First-principles data

decomposition of chemisorbed or physisorbed SiF₄ to surface-bound SiF₃ and F on Si/Ti-terminated Ti₅Si₃(0001) | harmonic transition-state theory on rev-vdW-DF2 (remark: this method missed its lab check on barriers; the program warned about an electronic state; the barrier may be too low, as DFT didn't follow the whole path) | log10 k_fwd (s⁻¹) at 200 °C 12.0 | log10 k_fwd (s⁻¹) at 300 °C 12.1 | log10 k_fwd (s⁻¹) at 400 °C 12.3 | 300 °C reverse rate constant per site at unit coverages, log10(k/s⁻¹) -1.2 | log10 of the probability of reaction per surface impingement from the gas at 300 °C 0.0